4H-SiC(0001), with one H on each top Si atom, etch step (*C)3SiH + H2O(g) + H2O(g) → (*C)3Si(OH) + H2(g) + H2O(g) (H2O replacing H, with a second H2O as the proton's relay), 0.98 nm² cell / HSE06-D3(BJ)//r2SCAN+rVV10 (remark: not checked against measurements; on the hexagonally stacked one of this polytype's two terraces) / ΔE_ads of the co-adsorbed reactant pair (negative if favorable) -0.47 eV / E(separated products) − E(separated reactants) -0.81 eV / ΔE_rxn from isolated reactants to adsorbed products (before desorption) -1.14 eV / total desorption energy of the two gaseous products 0.33 eV
gas-phase reaction e + HBr → H⁺ + Br + 2e / PBE0-D3(BJ)//ωB97X-D3(BJ) (remark: not checked against measurements) / thermodynamic threshold energy at 0 K 17.25 eV
InGaZnO4 [P2/m], Fe on Ga's site, Ga and Zn ordered in rows, charge +1, spin 2, about Cs symmetry, nucleus: Ga with 5 O at 1.87 to 2.15 Å, 3.32 Å from the atom with the most spin, mean of 2 alike / DD-PBE0 on HSE06 geometries (remark: the isotropic part lacks core polarization) / A_iso(⁶⁹Ga) 7.64 MHz / ⁶⁹Ga anisotropic hyperfine parameter b (A∥ = a + 2b) 0.89 MHz
HfO2/SiO2 on Si(001) (model 2), mean line of the regular Si atoms inside the amorphous SiO2 on the channel's lower face in a stack / r2SCAN ΔSCF on HSE06 geometries (remark: one small model of the interface; includes this model's interface dipole) / binding-energy separation between the Si 2p core level and the VBM of Si (calibrated with one measured line) 102.89 eV
defect complex V_O + 2 H near the heterointerface of an amorphous Al2O3 film on amorphous SiO2, d_int = 0.6 Å (in a-Al2O3, from interface #1) / r2SCAN (remark: one site in one model; not checked against measurements) / Eb relative to 2 free H atoms (positive if bound), at fixed charge q = 0 5.13 eV / total detachment energy of 2 H to free atoms, Fermi level at midgap of amorphous Al2O3 5.13 eV / binding energy of 2 H relative to free atoms (positive = bound), with the Fermi level at the conduction band minimum of amorphous Al2O3 5.13 eV
gas-phase dissociation 4-ClC6H4NH2 → C6H5ClN (SMILES [NH]c1ccc(Cl)cc1) + H, parent molecule: 4-chloroaniline / ωB97M-V//ωB97X-D3(BJ) (remark: not checked against measurements) / BDE(0 K) 3.87 eV
N vacancy with added O near the interface of SiO2 on the polar faces of GaN, interface 1 (SiO2 on Ga-polar GaN(0001)), 1.3 Å into the GaN / r2SCAN (remark: one site in one model; the defect moves or rebonds away from this site; includes a wider rearrangement of the stack; not checked against measurements) / Eb vs. free O atom (EF = Ec of GaN, > 0 if bound) 6.96 eV
Mo(110)-(2×1)-O (θ = 1/2, 3-fold hollow sites), surface Mo atom (bonded to 2 O and 10 Mo, and to C of the adsorbate; 0.9 Å below the adsorbate-free surface's top heavy atom) beside intact adsorbed hexafluoroacetylacetone (enol), areal coverage of 0.89 per square nanometer / r2SCAN+rVV10 (remark: at best metastable, as a reacted form is lower) / length of the Mo–O bond 2.07 Å / minimum Mo–Mo bond length 2.70 Å / maximum bond distance r_max(Mo–Mo) 3.27 Å / Mo(surface)-C(adsorbate) bond distance 2.38 Å
the reaction MoO2(NH3)* → MoO(NH2)(OH)* on Mo/N-terminated β-Mo2N(001) / rev-vdW-DF2 (remark: this method puts whole depositions too far uphill) / reaction energy with each species adsorbed separately 0.25 eV
amorphous In-Ga-Zn oxide (In:Ga:Zn = 1:3:6), O atom (bonded to 1 Ga and 2 Zn; 1.82 Å from the defect) at an O vacancy holding two H (charge +2; as one H on metal and a hydroxyl; the missing O was bonded to 1 Ga and 3 Zn; nearest metals Ga at 1.7 Å, Zn at 2.0 Å, Zn at 2.1 Å, Zn at 2.4 Å and Ga at 3.3 Å) / r2SCAN (remark: not checked against measurements; a learned potential made the glass; includes a lasting rearrangement of the glass; without the cell's charged background, about 0.2 eV higher per unit of positive charge; with the core hole its sign may differ) / initial-state O 1s core-level binding energy shift relative to the O average in the defect-free film 0.33 eV / initial-state O 1s core-level shift (CLS) from the same atom's binding energy in the pristine structure 0.60 eV
MgO [Fm-3m], struck Mg lattice atom, 184-atom cell, T = 0 K, struck atom bound to 6 O atoms, initial momentum tilted about 3° from [100] and 3° from the direction of a bonding partner, O atom 2.1 Å forward along the recoil axis at a lateral offset of 0.1 Å / r2SCAN molecular dynamics / largest single-atom E_kin excluding the struck atom, following a recoil of 11.9 eV 5.7 eV / largest single-atom E_kin excluding the struck atom, following a recoil of 20.6 eV 11.2 eV / largest single-atom E_kin excluding the struck atom, following a recoil of 29.7 eV 17.6 eV / largest single-atom E_kin excluding the struck atom, following a recoil of 42.8 eV 27.1 eV / largest single-atom E_kin excluding the struck atom, following a recoil of 51.4 eV 33.3 eV / largest single-atom E_kin excluding the struck atom, following a recoil of 61.6 eV 41.0 eV
hydroxylated wurtzite ZnO(10-10), with 3.0 terminal OH, 3.0 bridging OH and 3.0 H2O per nm², reaction O-H* + SiMe3(NMe2) → O-SiMe3* + HNMe2 (first ligand exchange), 1.34 nm² simulation cell / r2SCAN+rVV10 (remark: this method missed its lab check on barriers) / activation energy from the adsorbed state 0.58 eV / saddle-point energy relative to the separated reactants -0.20 eV / reverse barrier from the adsorbed products 0.73 eV / ΔE‡_overall, largest rise from any state to a subsequent one, desorption step included 0.58 eV